Q: What does r²SCAN+rVV10 give for an AlAsO4(01-12) slab (R32, rhombohedral) (atoms: as cut)?
A: The ionization energy calculated with the slab's functional is 8.45 eV and the electron affinity calculated with the slab's functional is 4.46 eV.